DFT results

[HSE06 hybrid DFT] interstitial H in a heterostructure of monoclinic ZrO₂(010) between TiN(001) electrodes, 3.6 angstrom beneath interface no. 2 within the electrode, 9.2×10¹³ per square centimetre (remark: one site in one model): Bader effective charge of the H atom (negative = electrons gained) = 0.22 e